Computed values

Calculations on N substituting for O (site 4 of 8) in Ta3NbO10 [Cm] (10% N) with DFT-PBEsol yield a total magnetic moment per cell of 0.918 μ_B and a largest atomic spin magnetic moment of 0.224 μ_B.
Calculations on a C-for-N substitution (CN) (3-fold site) in Sr6GaN5 [P63/mcm] (1 out of 10) with DFT-PBEsol yield a total magnetic moment per cell of 1 μ_B and a largest atomic spin magnetic moment of 0.305 μ_B.
With DFT (r2SCAN), we obtain for C substituting for N (4-fold site) in TiGeN2O [Cm] (8.33% C) a total magnetic moment per cell of 1 μ_B and a largest atomic spin magnetic moment of 0.345 μ_B.
With SCAN, we obtain for a Sn-for-Na substitution (SnNa) in NaH [Fm-3m] (1 out of 16) a total magnetic moment per cell of 1 μ_B and a largest atomic spin magnetic moment of 0.285 μ_B.
With DFT-PBE, we obtain for a neutral Hf monovacancy (VHf) in tetragonal HfO2 (24-site supercell) a total magnetic moment per cell of 4 μ_B and a largest atomic spin magnetic moment of 0.568 μ_B.
With PBE+D3, we obtain for a Pb-for-In substitution (PbIn) (site 4 of 7) in In7As2Sb5 [R3m] (4.76% Pb substitution) (remark: doubtful) a total magnetic moment per cell of 0.000 μ_B and a largest atomic spin magnetic moment of 0.000 μ_B.
Calculations on a neutral Cu interstitial in GaBP2 [R3m] (under +1.6% of biaxial strain in the (0001) plane ({111} on the underlying cubic axes), 28-atom cell) with DFT-PBE (remark: doubtful: the moment doesn't fit the electron count, so bands are partly filled on this k-mesh) yield a total magnetic moment per cell of 0.566 μ_B and a largest atomic spin magnetic moment of 0.042 μ_B.
Calculations on a N-for-O substitution (NO) (next to 1 Sb and 1 Ta) in K2TaSbO6 [P4/mmm] (8.33% N substitution) with TPSS yield a total magnetic moment per cell of 1 μ_B and a largest atomic spin magnetic moment of 0.504 μ_B.
With DFT-PBEsol, we obtain for an As-for-Se substitution (AsSe) (5-fold site) in K2Se3 [Cc] (1 out of 18) a total magnetic moment per cell of 1 μ_B and a largest atomic spin magnetic moment of 0.235 μ_B.
With DFT-PBEsol, we obtain for neutral interstitial O (O_{i}) in ZnSiO3 [C2/m] (30-site supercell) a total magnetic moment per cell of 2 μ_B and a largest atomic spin magnetic moment of 1.102 μ_B.
With DFT-PBEsol, we obtain for a Fe-for-Al substitution (FeAl) in InAlN2 [P3m1] (biaxially strained by +1.6% in the ordered crystal's own (0001) plane, 1 out of 9) a total magnetic moment per cell of 5.001 μ_B and a largest atomic spin magnetic moment of 3.714 μ_B.
Calculations on a neutral Co monovacancy (VCo) in Heusler Co2FeSi (32-site supercell) with revPBE yield a total magnetic moment per cell of 39.21 μ_B and a largest atomic spin magnetic moment of 2.640 μ_B.